a-HfO₂ slab with 6.7 surface OH per nm², reaction O-H* + Si(nPr)Cl3 → O-Si(nPr)Cl2* + HCl (Si(nPr)Cl3 = trichloro(propyl)silane), supercell area 1.19 nm², p_gas = 10 Pa / transition-state theory on optB88-vdW//r2SCAN+rVV10 (remark: not checked against measurements; one patch of a glass that a learned potential made; other bonds change too) / Arrhenius-form activation energy for release of the gaseous product from the surface at 250 °C 0.24 eV / log10(k_des/s⁻¹) of the gaseous product at 250 °C 12.6